First-principles data

[harmonic transition-state theory on RPBE//rev-vdW-DF2] the reaction CH3* → CH2* + H* on Ru(10-15) precovered with 7.4 CH3 per nm², 1.35 nm² cell: log10 of the forward rate constant in s⁻¹ at 200 °C = 9.1, log10 of the forward rate constant in s⁻¹ at 300 °C = 9.8, log10 of the forward rate constant in s⁻¹ at 400 °C = 10.3, log10 of the reverse rate constant in s⁻¹ at 300 °C, per site at unit coverages = 7.6
[harmonic transition-state theory on optB88-vdW//rev-vdW-DF2] bond scission of adsorbed CHCCHCHCO that gives CHCCHCHC* and O* on iridium (100) (remark: the same calculation in rev-vdW-DF2 missed its lab check on barriers): log10 of the forward rate constant in s⁻¹ at 200 °C = 5.1, log10 of the forward rate constant in s⁻¹ at 300 °C = 6.4, log10 of the forward rate constant in s⁻¹ at 400 °C = 7.3, log10 of the reverse rate constant in s⁻¹ at 300 °C, per site at unit coverages = 7.8
[harmonic transition-state theory on RPBE//rev-vdW-DF2] the reaction RhCl(PF3)2* → RhCl(PF3)* + PF3* on Rh(211) precovered with 7.9 CH3 per nm², 1.78 nm² cell (remark: the layer rearranges into a higher form than its reference, and a lower one may exist; a pose with a barely broken bond is lower; an adsorbed state may be short-lived; the search may have missed a lower arrangement of the layer; only an estimate, as no saddle converged; may be too fast, as any rise to the separated fragments isn't counted; the reactant is unbound in this method, so this means little): log10 of the forward rate constant in s⁻¹ at 200 °C = 11.7, log10 of the forward rate constant in s⁻¹ at 300 °C = 11.9, log10 of the forward rate constant in s⁻¹ at 400 °C = 12.1
[harmonic transition-state theory on RPBE//rev-vdW-DF2] dissociation of adsorbed BH3 to adsorbed BH2 and H on Mo(321) with 1.8 preadsorbed acetylacetonate ligands per nm², 1.67 nm² cell, acac: acetylacetonate (remark: the layer has a lower arrangement that the search missed): log10 of the forward rate constant in s⁻¹ at 200 °C = 13.0, log10 of the forward rate constant in s⁻¹ at 300 °C = 13.1, log10 of the forward rate constant in s⁻¹ at 400 °C = 13.1, log10 of the reverse rate constant in s⁻¹ at 300 °C, per site at unit coverages = 10.5